DFT results

## SnMoTe4 (No. 187)
vdW-DF3-opt2 results
remark: doubtful
DOS within ~0.4 eV of EF: 0.401 states/eV per atom

## Pt3Cu2Al2 (No. 160)
BEEF-vdW results
DOS within ~0.4 eV of EF: 0.445 states/eV per atom

## In4AlAs2Sb3 (No. 44), (100) facet, t_film = 4.4 Å
PBEsol results
valence band maximum below the vacuum level: 4.81 eV

## Ta3NbNi16Al4 (No. 215)
PET-OMat-S (machine-learned potential) results
formation energy from the elements: -0.33 eV/atom